An atomic B adsorbate on the (0001)-oriented surface of Ru (P63/mmc) (unreconstructed, B step (close-packed, triangular microfacet) on vicinal (01-19), mean terrace width 10.5 Å, alternating A and B steps, one B per 8.1 Å of step, B at the step bonded to 1 Ru of the step edge, 1 Ru of the terrace and 2 Ru of the step foot) was studied in RPBE on rescaled PBEsol geometries (remark: not checked against measurements), where its E − E(most stable terrace site) equals -0.23 eV.